DFT results

* S₇SnY₄ in P3̄m1, no. 164, pressurized to 0.5 GPa: B3PW91 calculated bandgap 2.52 eV
* FeNiO₆Ti₂ in R3, no. 146: vdW-DF-C09 calculated bandgap 0.00 eV